When MnCo4Sn6 [Cm] is calculated with r²SCAN, the unsigned on-site spin magnetic moment (Mn, w/ SOC) is 4.27 μ_B. We ran r²SCAN on Ba2Au2Al6Ge3 [I4mm] and found that its plasma frequency ω_p is 3.05 eV, its rms band velocity at the Fermi level is 5.94 ×10⁵ m/s, its product of electrical resistivity ρ and carrier mean free path λ is 34.0 ×10⁻¹⁶ Ω m², its minimum unscreened plasma frequency is 0.90 eV, its largest intraband plasma frequency is 3.68 eV and its product of resistivity and electron mean free path along the most favourable axis is 23.8 ×10⁻¹⁶ Ω m². When Ti5Ga2Si2 [Cmce] is calculated with r²SCAN, the perceptual lightness L* is 77, the CIELAB a* is -1, the CIELAB b* (+ yellow, − blue) is 3 and the C* value in CIELAB color space is 3. We ran r²SCAN on CrTi2S4 [C2/m] and found that its maximum integrated spin magnetization within an atomic sphere is 3.10 μ_B. We ran r2SCAN+U on Sr3CoTaO7 [Aea2] and found that its electric field gradient V_zz at Co is 8.97 ×10²¹ V/m², its η of the EFG at Co is 0.29, its Co NQCC (absolute value) is 91.1 MHz, its max. NQR freq. (Co) is 19.3 MHz, its electric field gradient V_zz at Ta is -15.9 ×10²¹ V/m² and its η of the EFG at Ta is 0.01. We ran HSE06 on C16H20CoN14 [P-1] and found that its computed bandgap energy is 3.65 eV. We ran r2SCAN+rVV10 on KCaCl3 [Pm-3m] and found that its minimum Ca–Cl interatomic distance is 2.66 Å and its minimum K–Cl interatomic distance is 3.76 Å. When Gd2SiO5 [C2/c] is calculated with r²SCAN, the hole effective mass m_h* at 2° from [001] is 1.7 mₑ and the b-axis hole mass m_h,b is 20 mₑ.